Calculated properties

vdW-DF2 gives SiH2(NMe2)2 adsorbed on bare Mo(110) (molecular adsorption, coverage 0.89 nm⁻²) (remark: the same calculation in r2SCAN+rVV10 missed its lab check) an adsorption energy (negative if bound) of -1.89 eV.

RPBE//rev-vdW-DF2 predicts that C2H2* on Ir(111) (remark: the same calculation in rev-vdW-DF2 missed its lab check) has an adsorption energy (negative if bound) of -2.31 eV and a formation energy (against CH4(g) and H2(g)) of 2.23 eV.

optB88-vdW//rev-vdW-DF2 predicts that C2H4 on Al/Sc-terminated Al3Sc(111) in the presence of preadsorbed nitrogen (13.8 × 10¹⁴ atoms/cm²) (slab area 1.16 × 10⁻¹⁴ cm² per cell) (remark: the same calculation in rev-vdW-DF2 missed its lab check on clean surfaces; the surface itself rearranges; the layer rearranges into a lower form than its reference; the layer is metastable) has an adsorption energy (negative if bound) of -1.58 eV and a change in adsorption energy from the clean surface (positive if weaker) of -0.62 eV.

rev-vdW-DF2//r2SCAN+rVV10 gives tBuNH2 adsorbed on hydroxylated anatase TiO2(001), with 4.7 terminal OH per nm² (molecular adsorption, coverage 0.78 nm⁻²) (remark: not checked against measurements; the real surface's reconstruction is left out; at best metastable, as a reacted form is lower in r2SCAN+rVV10) an adsorption energy (negative if bound) of -1.01 eV.

RPBE-D3//r2SCAN+rVV10 predicts that ZnCl2 adsorbed on hydroxylated α-Al2O3(0001) with 15.3 × 10¹⁴ bridging OH per cm² (molecular adsorption, coverage 0.73 nm⁻²) (remark: not checked against measurements) has an adsorption energy (negative if bound) of -1.69 eV.

rev-vdW-DF2//r2SCAN+rVV10 gives Ta(NtBu)(NEt2)3 adsorbed on bare InP(110) (molecular adsorption, coverage 0.51 nm⁻²) (remark: the same calculation in r2SCAN+rVV10 missed its lab check) an adsorption energy (negative if bound) of -1.23 eV.

rev-vdW-DF2 gives adsorbed NH2 on the O-terminated TiN(111) surface, where O fully occupies the next N layer and every third O carries one H (molecular adsorption, coverage 1.08 nm⁻²) (remark: not checked against measurements; an idealized termination; at best metastable, as a reacted form is lower in r2SCAN+rVV10; a bond of the surface opens) an adsorption energy (negative if bound) of -2.08 eV.

CCSD(T)-corrected RPA+rSE//r2SCAN+rVV10 predicts that CF2 adsorbed on OH-terminated amorphous SiO2 (4.1 OH nm⁻²) (molecular adsorption, coverage 0.69 nm⁻²) (remark: not checked against measurements; one small patch, and a learned potential made the glass; the surface is metastable, as it has a lower form; at best metastable, as a reacted form is lower in r2SCAN+rVV10) has an adsorption energy (negative if bound) of -0.44 eV.

RPA@PBEsol//r2SCAN+rVV10 predicts that acetic acid adsorbed on hydroxylated monoclinic HfO2(001), with 7.6 bridging OH per nm² (coverage 0.95 per nm², intact) (remark: not checked against measurements; at best metastable, as a reacted form is lower in r2SCAN+rVV10) has an adsorption energy (negative if bound) of -1.16 eV.

rev-vdW-DF2 predicts that NH2 adsorbed on the bare (111) facet of Pd (molecular adsorption, coverage 0.95 nm⁻²) (remark: the same calculation in r2SCAN+rVV10 missed its lab check) has an adsorption energy (negative if bound) of -2.66 eV.

rev-vdW-DF2 gives O3 over a complete fcc-hollow H adlayer on Ru(0001) (molecular adsorption, coverage 0.99 nm⁻²) (remark: not checked against measurements; at best metastable, as a reacted form is lower in r2SCAN+rVV10; a bond of the surface opens) an adsorption energy (negative if bound) of -1.37 eV.

HSE06-D3//r2SCAN+rVV10 gives the OH/GaAs(110) adsorption system with a bare substrate (molecular adsorption, coverage 0.74 nm⁻²) (remark: the same calculation in r2SCAN+rVV10 missed its lab check) an adsorption energy (negative if bound) of -2.49 eV.